Simulation summary

According to r²SCAN-D4/SMD//B3LYP-D4, HF-induced splitting of GeH(SiH3)2-OH (SiGe model cluster) at its Ge–O bond with H3O⁺ as co-reactant under aqueous conditions (explicit solvation by 3 extra waters, 1 molar etchant in preassociated form, associative channel) (remark: this method missed its lab check; the change with temperature is unreliable; rough, as its top isn't a saddle) has a common logarithm of the transition-state theory (TST) rate per bond per second with 1 molar pre-associated etchant at 80 °C of 8.7. At the r2SCAN level, the 14 O atoms (those within 4 Å of the defect) at an O vacancy holding one H (charge +1; as H on metal; the missing O was bonded to 1 In and 3 Ga; nearest metals Ga at 1.9 Å, Ga at 2.1 Å, Ga at 2.5 Å, In at 2.5 Å and Ga at 3.2 Å) in amorphous In-Ga-Zn oxide (In:Ga:Zn = 1:4:1) (remark: not checked against measurements; a learned potential made the glass; without the cell's charged background, about 0.2 eV higher per unit of positive charge) shows a mean initial-state ΔE_B(O 1s) relative to the same atoms with no defect of 0.19 eV. At the PBE0-D3(BJ)/SMD//B3LYP-D4 level, the Si–Ge bond-breaking reaction in the etching of SiGe by aqueous OH⁻ with N(CH3)4⁺, modeled by the SiH(OH)2-GeH3 cluster (explicit solvation by 3 extra waters, 1 molar etchant in preassociated form, associative channel) (remark: this method missed its lab check) shows a relative Gibbs energy of the pre-reactive complex (25 °C, separated reactants as zero) of -17.6 kJ mol⁻¹, a Gibbs energy change at 25 °C on going from the separated reactants to transition state 1 (Si-O formation accompanied by 2 H transfers) of 31.4 kJ mol⁻¹, a ΔG for forming the first intermediate, an adduct, from the separate reactants at 25 °C of 2.8 kJ mol⁻¹, a ΔG(separated reactants → Int2) at 25 °C, with the bond cleaved and a new substituent on the central atom of -47.2 kJ mol⁻¹, a ΔG‡ for H transfer via TS3 measured from the separated reactants at 25 °C of -34.3 kJ mol⁻¹ and a Gibbs free energy of the product complex relative to the separated reactants at 25 °C of -98.9 kJ mol⁻¹. According to r²SCAN ΔSCF on r²SCAN+rVV10 geometries, a surface O atom (bonded to 2 Ti, and to Ti of the adsorbate; 1.1 Å below the adsorbate-free surface's top heavy atom) beside the adsorbed product of the step O-TiCl3* + H2O → O-TiCl2(OH)* + HCl (earlier: TiCl4 binds at O-H and loses Cl as HCl) on hydroxylated anatase TiO2 (001) facet with 4.7 singly coordinated OH groups per nm² (adsorbed at a surface density of 0.78 × 10¹⁴ per cm²) (remark: its lab check passed, but had no case like this; the real surface's full reconstruction is left out; the product may have lower forms) has an E_B(O 1s) (adsorbate-free surface E_vac = 0, calibrated to one experimental line) of 535.96 eV, a ΔBE(O 1s) vs. the substrate peak of 0.31 eV, an initial-state O 1s chemical shift referenced to the substrate signal of 0.13 eV and a final-state (screening) contribution to the O 1s binding energy shift from the substrate line of 0.18 eV.